Calculated properties

Ca2CuFeO4 (calcium copper iron oxide) in P4/mmm, tetragonal (+1.2% (001) biaxial strain) was studied in rigid-ion Morse (force field) (remark: doubtful: it relaxed to a cell whose proportions differ from the given one's by over 8%), where its mean atomic volume equals 11.5 A^3/atom.